{"compound": "SrCu2Se2", "space_group": "P-3m1", "system": "(10-11) surface, 9.5 Å film", "method": "TASK", "electron affinity [eV]": 1.4}
{"compound": "YRh2Zn2", "space_group": "P4/mbm", "system": "(100) surface, 18.0 Å film", "method": "HSE06", "calculated band gap [eV]": 0.0}
{"compound": "Ti₄NiAl₇", "space_group": "No. 71", "system": "(001) face, film thickness 18.0 Å", "method": "r2SCAN", "work function [eV]": 4.3}
{"compound": "Nb₂MoZn", "space_group": "No. 123", "system": "(110) face, film thickness 4.6 Å", "method": "rev-vdW-DF2", "work function [eV]": 4.9}
{"compound": "Ti₄NiCu", "space_group": "No. 123", "method": "r2SCAN", "lattice constant a [Å]": 2.962, "lattice constant c [Å]": 10.15}
{"compound": "L12 TaRh₃", "method": "vdW-DF3-opt1", "density of states within about 0.2 eV of the Fermi level [states/eV per atom]": 0.535, "mean Fermi velocity [10⁵ m/s]": 5.309}
{"compound": "ScMnSi", "space_group": "P4/nmm", "method": "r2SCAN", "transverse speed of sound in a polycrystal [km/s]": 4.197, "elastic Debye temperature [K]": 547.7}
{"compound": "MgCu₉In₂", "space_group": "No. 12", "system": "neutral Cu vacancy (site 2 of 3), 36-atom supercell, elemental reference states", "method": "PET-OMAD-S (machine-learned potential)", "formation energy [eV]": 1.0}
{"compound": "Sr2MgAg4Ga3", "space_group": "P-4m2", "system": "neutral Ga interstitial, 30-atom cell", "method": "r2SCAN", "density of states within about 0.4 eV of the Fermi level [states/eV per atom]": 0.446}
{"compound": "Sr₂CaAl₇", "space_group": "No. 115", "method": "HSE06", "calculated band gap [eV]": 0.0}
{"compound": "SnSi₁₁", "space_group": "No. 6", "system": "B at the Si position (site 6 of 11), 1 of 22 replaced", "method": "HSE06", "remark": "doubtful: it includes the strain energy of another functional's geometry", "substitution energy [eV]": 1.2}
{"compound": "MgZnAl₄O₈", "space_group": "No. 160", "system": "F at the O position (next to 2 Al, 1 Mg and 1 Zn), 1 of 16 replaced", "method": "PBEsol", "calculated widest gap near the Fermi level [eV]": 2.877, "calculated gap between filled and empty levels [eV]": 0.000}
{"compound": "TiNi₂Cu", "space_group": "No. 59", "system": "(100) face, film thickness 8.3 Å", "method": "PBEsol", "work function [eV]": 4.7}
{"compound": "Rb₄AuICl₂", "space_group": "No. 10", "system": "neutral Au vacancy, supercell size: 32 atoms", "method": "r2SCAN", "mean outward shift of the defect site's first shell of neighbours [Å]": 0.031, "largest shift of a host atom [Å]": 0.033}
{"compound": "PbCd2Te3", "space_group": "Pmn21", "system": "neutral Cd-on-Te antisite (next to 1 Cd and 3 Pb), 24-atom cell, from the pure elements", "method": "r2SCAN", "formation energy [eV]": 2.0}
{"compound": "BaInSnH", "space_group": "P3m1", "system": "Ga substituting for In, 25% Ga", "method": "HSE06", "lattice constant a [Å]": 4.717, "lattice constant c [Å]": 5.423, "mean distance from the doped site to its nearest neighbour [Å]": 1.726, "change in volume per atom [%]": -2.344}